DFT results

Within r2SCAN, a nanosheet of HfZrS2Te2 is found to have a work function φ of 5.0 eV. Within PBEsol, V2TaNb2C5 (C2/m) is found to have a density of states N(E) averaged over approximately EF ± 0.4 eV of 0.411 states/eV per atom. Within AM05, Sc2GeTe4 (C2/m, no. 12) is found to have a calculated largest energy gap near the Fermi level of 0.304 eV and a calculated ε(lowest unoccupied) − ε(highest occupied) of 0.304 eV. Experimentally, V3Si (Pm-3n) has a bulk modulus of 176.37 GPa (298 K, adiabatic). cubic V3Si was studied in PET-OMat-S (machine-learned potential) (remark: doubtful: the cell is unstable against strain in DFT), where its compression modulus equals 173 GPa. Ta2CSeS (P2/m, no. 10) was studied in r2SCAN+D3(BJ), where its calculated bandgap energy equals 0.0 eV. Within HSE06, CdHgZn2Te2Se2 (Pm) is found to have a calculated bandgap energy of 1.2 eV. Within r2SCAN, La2CoSi (R3m) is found to have a density of states N(E) averaged over approximately EF ± 0.4 eV of 1.062 states/eV per atom. The (001) surface plane of Ta4NbC4 (I4/m, no. 87) (8.9 Å thick film) was studied in HSE06, where its calculated bandgap energy equals 0.0 eV. Within PBEsol, Sr3Mg2Zn7 (C2/m) is found to have a wavenumber of the lowest-lying optical phonon at the Brillouin zone centre (negative if imaginary) of 49.59 cm⁻¹. Within HSE06, the (100) surface of Fe3Al4 (I4/mmm) (4.5 Å film) (remark: doubtful: the cells may be in different spin or electronic states, so their differences needn't come from the stated change) is found to have a net spin moment of 1.1 μ_B/atom. CoRe2O8 (P-3, no. 147) was studied in rev-vdW-DF2, where its density of states N(E) averaged over approximately EF ± 0.4 eV equals 0.320 states/eV per atom, its spin polarisation in the vicinity of the Fermi level equals -99.14 % and its highest spin magnetic moment among all atomic sites equals 2.559 μB. Te substituting for Br in BeCu2Br4 (I-42m) (1 in 20) was studied in SevenNet-0+D3(BJ) (machine-learned potential), where its substitution energy equals 1.3 eV. Ga2Se2Te (I41md, no. 109) was studied in DD-RSH-CAM, where its calculated largest energy gap near the Fermi level equals 2.957 eV and its calculated ε(lowest unoccupied) − ε(highest occupied) equals 2.957 eV. Within PBEsol, the (100) surface plane of Pd3Au2AgSn6 (C2/m, no. 12) (19.8 Å thick film) is found to have a work function φ of 4.4 eV. Neutral Kr in an interstitial position (Kr_i) in AgCd2AlSe4 (I-42m, no. 121) (32-atom simulation cell, with respect to the elemental phases) was studied in r2SCAN+rVV10, where its formation enthalpy equals 2.7 eV. Within PBEsol, the (10-10) surface plane of Hf6CuTe2 (P-62m, no. 189) (13.0 Å thick film) is found to have a work function φ of 3.8 eV. Ta2NbRu3GeSi2 (Amm2, no. 38) was studied in N12, where its density of states N(E) averaged over approximately EF ± 0.4 eV equals 0.678 states/eV per atom. Within r2SCAN, Se substituting for S (site 1 of 6) in Cd7ZnS8 (Amm2) (1 in 16) is found to have a calculated largest energy gap near the Fermi level of 1.555 eV and a calculated ε(lowest unoccupied) − ε(highest occupied) of 1.555 eV. Within PET-OMat-S+D3(BJ) (machine-learned potential), Hf incorporated on the Ga sublattice (HfGa) (site 2 of 2) in 3R-GaSe (1 in every 14 substituted) is found to have a substitution energy of 0.5 eV. Within HSE06, a neutral Ta-on-Mo antisite (site 1 of 4) in TaMo15 (Pm-3m) (32-atom cell, Ta-rich) (remark: doubtful: it includes the strain energy of another functional's geometry) is found to have a formation enthalpy of -0.7 eV. Within LDA, the (010) surface plane of RbKC2 (Pnma, no. 62) (5.7 Å thick film) (remark: doubtful: it includes the strain energy of another functional's geometry) is found to have a γ_surf of 0.3 J/m². A neutral Ba vacancy (4-fold site) in BaSn2O3 (C2) (36-atom cell) was studied in DD-r2SCANH+SOC, where its calculated largest energy gap near the Fermi level equals 2.004 eV. Within r2SCAN+D3(BJ)-ATM, the (100) surface of NbSiC2 (Pmn21) (6.3 Å film) is found to have a conduction band minimum below the vacuum level of 4.2 eV. Within r2SCAN+rVV10+SOC, the (0001) surface plane of TiW3 (R-3m, no. 166) (3.7 Å thick film) is found to have a γ_surf of 3.5 J/m². CsRbCdPb (Ama2) was studied in PBEsol, where its conduction-band effective mass equals 0.15 m_0. The (010) surface of BaCuSn (C2/m) (8.7 Å film) was studied in r2SCAN+SOC, where its γ_surf equals 0.9 J/m². Neutral Au on the Zr site (AuZr) in ZrAuGa (P3m1, no. 156) (54-atom simulation cell, with respect to the elemental phases) was studied in r2SCAN+SOC (remark: doubtful: it includes the strain energy of another functional's geometry), where its formation enthalpy equals 2.7 eV. BiAs3Se6 (P21/m, no. 11) was studied in PET-MAD-S 1.6 (machine-learned potential), where its compression modulus equals 17 GPa. Sn substituting for Ge in Ta2Ge (I4/mcm) (12.5% Sn) was studied in r2SCAN, where its density of states N(E) averaged over approximately EF ± 0.4 eV equals 0.571 states/eV per atom. A neutral Y vacancy (VY) (site 2 of 2) in Y6GaTe5 (C2/m, no. 12) (36-atom simulation cell, with respect to the elemental phases) was studied in r2SCAN, where its formation enthalpy equals 1.6 eV. Sc6Ir5Pt (Cmmm, no. 65) was studied in PBEsol, where its Debye temperature (elastic) equals 327.1 K. The (010) surface of Cs2AgNbS4 (Fddd) (10.6 Å film) was studied in HSE06, where its γ_surf equals 0.2 J/m².